In experiments on Mg (P63/mmc) at ambient pressure, the linear thermal expansion coefficient is 26 10⁻⁶/K (along c, 293 K). DFT (PBEsol) gives hcp Mg (space group P63/mmc) (at 1 GPa) (remark: doubtful) a c-axis coefficient of thermal expansion (CTE) at 300 K of 24.97 ppm/°C.